Simulation summary

Ti₃YN₄ [P6₃/mmc, no. 194]; DFT (PBEsol); bulk elastic modulus: 258 GPa